Computed values

r2SCAN run on ZnLiCsO₂ (space group P3m1, No. 156) finished: calculated density = 5.312 g/cm^3, average nearest-neighbor distance = 2.191 angstrom, a-axis length = 3.483 angstrom, unit-cell parameter c = 7.058 angstrom, mean Cs-site bond distance (CN = 18) = 3.313 angstrom
r2SCAN run on Pd₂BaSb (space group R3̄m, No. 166) finished: calculated density = 7.596 g/cm^3, average nearest-neighbor distance = 2.846 angstrom, a-axis length = 4.652 angstrom, unit-cell parameter c = 16.51 angstrom, mean Ba-site bond distance (CN = 14) = 3.620 angstrom
r2SCAN run on PtF₃ (space group R3̄c, No. 167) finished: calculated density = 7.635 g/cm^3, average nearest-neighbor distance = 2.045 angstrom, average distance between Pt and its 6 nearest neighbours = 2.045 angstrom
r2SCAN+D3(BJ) run on ordered VI₁.₂₅Br₀.₇₅ (space group Cm, No. 8) (remark: not the ground state) finished: calculated density = 4.958 g/cm^3, average nearest-neighbor distance = 2.731 angstrom, a-axis length = 13.74 angstrom, lattice parameter b = 7.968 angstrom, unit-cell parameter c = 6.597 angstrom, lattice parameter β (conventional cell) = 91.80 °
r2SCAN run on GaAgAuPd (space group I4̄m2, No. 119) finished: calculated density = 12.47 g/cm^3, average nearest-neighbor distance = 2.808 angstrom, a-axis length = 4.066 angstrom, unit-cell parameter c = 7.751 angstrom, mean Ga-site bond distance (CN = 12) = 2.831 angstrom
r2SCAN+D3(BJ) run on HgSrAsI (space group R3̄m, No. 166) finished: calculated density = 6.248 g/cm^3, average nearest-neighbor distance = 2.969 angstrom, a-axis length = 4.541 angstrom, mean Hg-site bond distance (CN = 4) = 2.768 angstrom
r2SCAN run on SrBaSeSO₈ (space group P3m1, No. 156) finished: calculated density = 3.604 g/cm^3, average nearest-neighbor distance = 1.740 angstrom, a-axis length = 5.542 angstrom, unit-cell parameter c = 8.037 angstrom, average distance between S and its 4 nearest neighbours = 1.482 angstrom, average distance between Se and its 4 nearest neighbours = 1.640 angstrom
PBEsol run on GaAlZnSe₄ (space group I4̄, No. 82) finished: calculated density = 4.810 g/cm^3, average nearest-neighbor distance = 2.416 angstrom, a-axis length = 5.506 angstrom, unit-cell parameter c = 10.88 angstrom, average distance between Al and its 4 nearest neighbours = 2.408 angstrom, average distance between Ga and its 4 nearest neighbours = 2.424 angstrom
r2SCAN run on ordered BiOCl₀.₅I₀.₅ (space group P4mm, No. 99) finished: calculated density = 7.547 g/cm^3, average nearest-neighbor distance = 2.632 angstrom, a-axis length = 3.947 angstrom, unit-cell parameter c = 8.646 angstrom, mean Bi-site bond distance (CN = 4) = 2.333 angstrom
r2SCAN run on BaCaAu2Bi2 (space group P-3m1) finished: calculated density = 9.201 g/cm^3, average nearest-neighbor distance = 3.034 angstrom, a-axis length = 4.851 angstrom, unit-cell parameter c = 8.760 angstrom, mean Bi-site bond distance (CN = 3) = 2.822 angstrom
r2SCAN run on NbTaSrBa₃O₉ (space group P3m1, No. 156) finished: calculated density = 6.510 g/cm^3, average nearest-neighbor distance = 2.173 angstrom, a-axis length = 5.961 angstrom, unit-cell parameter c = 7.605 angstrom, average distance between Ta and its 6 nearest neighbours = 2.012 angstrom, average distance between Nb and its 6 nearest neighbours = 2.021 angstrom
r2SCAN run on ordered SrCo₃Al₁.₅Ga₀.₅ (space group P6̄m2, No. 187) finished: calculated density = 5.747 g/cm^3, average nearest-neighbor distance = 2.578 angstrom, a-axis length = 5.483 angstrom, unit-cell parameter c = 7.540 angstrom, average distance between Ga and its 6 nearest neighbours = 2.460 angstrom, average distance between Al and its 6 nearest neighbours = 2.462 angstrom
r2SCAN run on LaMn2AlGaC (space group P4mm) finished: calculated density = 6.095 g/cm^3, average nearest-neighbor distance = 2.368 angstrom, average distance between Al and its 4 nearest neighbours = 2.586 angstrom, average distance between Ga and its 4 nearest neighbours = 2.574 angstrom
r2SCAN run on CdNiNb (space group F4̄3m, No. 216) finished: calculated density = 8.320 g/cm^3, average nearest-neighbor distance = 2.577 angstrom, a-axis length = 5.951 angstrom, mean Cd-site bond distance (CN = 4) = 2.577 angstrom
r2SCAN run on TaCu₃Se₃Te (space group R3m, No. 160) finished: calculated density = 6.455 g/cm^3, average nearest-neighbor distance = 2.461 angstrom, a-axis length = 8.194 angstrom, unit-cell parameter c = 9.771 angstrom, mean Ta-site bond distance (CN = 10) = 2.720 angstrom
r2SCAN+D3(BJ) run on GaAlTe3 (space group Cmc21) finished: calculated density = 5.442 g/cm^3, average nearest-neighbor distance = 2.631 angstrom, a-axis length = 4.103 angstrom, lattice parameter b = 21.21 angstrom, unit-cell parameter c = 6.724 angstrom, average distance between Te and its 3 nearest neighbours = 2.722 angstrom
r2SCAN run on NbAg₃Se₄ (space group P4̄3m, No. 215) finished: calculated density = 5.095 g/cm^3, average nearest-neighbor distance = 2.533 angstrom, a-axis length = 6.203 angstrom, mean Nb-site bond distance (CN = 4) = 2.478 angstrom
r2SCAN run on In4Al2AsBi5 (space group P3m1) finished: calculated density = 6.513 g/cm^3, average nearest-neighbor distance = 2.775 angstrom, a-axis length = 4.613 angstrom, unit-cell parameter c = 22.59 angstrom, mean Bi-site bond distance (CN = 4) = 2.846 angstrom
r2SCAN run on GaZr₃ (space group P6₃/mmc, No. 194) finished: calculated density = 6.903 g/cm^3, average nearest-neighbor distance = 2.995 angstrom, a-axis length = 6.147 angstrom, unit-cell parameter c = 5.048 angstrom, mean Ga-site bond distance (CN = 12) = 3.064 angstrom
r2SCAN run on Ga₂HfIn₃Pd₆ (space group Cmmm, No. 65) finished: calculated density = 10.84 g/cm^3, average nearest-neighbor distance = 2.695 angstrom, a-axis length = 4.504 angstrom, lattice parameter b = 13.28 angstrom, unit-cell parameter c = 6.664 angstrom, average distance between Hf and its 8 nearest neighbours = 2.739 angstrom
r2SCAN run on Cd2Hg2S3Se (space group Amm2) finished: calculated density = 6.265 g/cm^3, average nearest-neighbor distance = 2.564 angstrom, a-axis length = 4.224 angstrom, lattice parameter b = 8.450 angstrom, unit-cell parameter c = 11.90 angstrom, mean Hg-site bond distance (CN = 4) = 2.595 angstrom
r2SCAN run on Zn₄PdSr (space group P6̄m2, No. 187) finished: calculated density = 6.890 g/cm^3, average nearest-neighbor distance = 2.728 angstrom, a-axis length = 5.460 angstrom, unit-cell parameter c = 4.253 angstrom, Zn-site bond distance averaged over the first neighbor shell = 2.681 angstrom
r2SCAN run on ZnMnSi (space group P4/nmm, No. 129) (remark: not the ground state) finished: calculated density = 5.966 g/cm^3, average nearest-neighbor distance = 2.452 angstrom, a-axis length = 3.723 angstrom, unit-cell parameter c = 5.959 angstrom, mean Si-site bond distance (CN = 9) = 2.539 angstrom
r2SCAN run on Al₂GaB₂Sb₅ (space group Imm2, No. 44) finished: calculated density = 5.117 g/cm^3, average nearest-neighbor distance = 2.493 angstrom, a-axis length = 4.072 angstrom, lattice parameter b = 4.079 angstrom, unit-cell parameter c = 29.46 angstrom, mean Sb-site bond distance (CN = 4) = 2.520 angstrom
r2SCAN run on InBaSi₂Ge (space group Imm2, No. 44) finished: calculated density = 5.125 g/cm^3, average nearest-neighbor distance = 2.816 angstrom, a-axis length = 4.514 angstrom, lattice parameter b = 4.738 angstrom, unit-cell parameter c = 11.54 angstrom, Si-site bond distance averaged over the first neighbor shell = 2.694 angstrom
r2SCAN run on MgK₂I₄ (space group I4/mmm, No. 139) finished: calculated density = 3.427 g/cm^3, average nearest-neighbor distance = 3.067 angstrom, a-axis length = 5.795 angstrom, unit-cell parameter c = 17.61 angstrom, mean K-site bond distance (CN = 9) = 3.897 angstrom
PBEsol run on GaAg₂BTe₃Se (space group P1, No. 1) finished: calculated density = 6.240 g/cm^3, average nearest-neighbor distance = 2.340 angstrom, a-axis length = 5.982 angstrom, lattice parameter b = 6.094 angstrom, unit-cell parameter c = 6.932 angstrom, average distance from Se to the nearest atom = 2.064 angstrom
PBEsol run on VWRhNi (space group Pmmm) finished: calculated density = 12.67 g/cm^3, average nearest-neighbor distance = 2.611 angstrom, a-axis length = 3.642 angstrom, lattice parameter b = 3.742 angstrom, unit-cell parameter c = 3.811 angstrom, mean Ni-site bond distance (CN = 12) = 2.639 angstrom
r2SCAN run on Au₃Sc₂Ca (space group P4/mmm, No. 123) finished: calculated density = 9.655 g/cm^3, average nearest-neighbor distance = 2.922 angstrom, a-axis length = 3.445 angstrom, unit-cell parameter c = 10.45 angstrom, mean Sc-site bond distance (CN = 8) = 2.903 angstrom
r2SCAN run on BeCa₂N₂ (space group I4/mmm, No. 139) finished: calculated density = 2.693 g/cm^3, average nearest-neighbor distance = 1.891 angstrom, a-axis length = 3.544 angstrom, unit-cell parameter c = 11.50 angstrom, mean Ca-site bond distance (CN = 5) = 2.501 angstrom
r2SCAN run on Zr2W2C3 (space group Imm2) finished: calculated density = 10.77 g/cm^3, average nearest-neighbor distance = 2.165 angstrom, a-axis length = 4.388 angstrom, lattice parameter b = 4.573 angstrom, unit-cell parameter c = 9.008 angstrom, Zr-site bond distance averaged over the first neighbor shell = 2.262 angstrom
r2SCAN run on InMgCa (space group P4/nmm, No. 129) finished: calculated density = 3.561 g/cm^3, average nearest-neighbor distance = 3.111 angstrom, a-axis length = 4.488 angstrom, unit-cell parameter c = 8.298 angstrom, mean In-site bond distance (CN = 9) = 3.181 angstrom